fluorite CaF2, nitrogen interstitial (N_i); hybrid DFT (HSE06) (remark: a lower state may be missing; a further charge may be stable; the carriers may be the host's own; a charge may not be stable; this method missed its lab check); most positive thermodynamically stable charge state 3 e
ScAl7N8 (Cm, #8), substitutional phosphorus on the nitrogen site (PN), ordered alloy, Wyckoff position 2a, coordinated by 4 Al at an average distance of 1.94 Å; hybrid DFT (HSE06) (remark: a further charge may be stable); most positive thermodynamically stable charge state 6 e; lowest stable defect charge state 0.00 e
ferroelectric orthorhombic ZrO2, substitutional gadolinium on the zirconium site (GdZr); DD-RSH-CAM (remark: this method missed its lab check); most positive thermodynamically stable charge state 1 e; lowest stable defect charge state -1 e
m-HfO2, cobalt interstitial (Co_i); r2SCAN with HSE06 band edges (remark: a lower state may be missing; a charge may not be stable; the carriers may be the host's own; a further charge may be stable); most positive thermodynamically stable charge state 4 e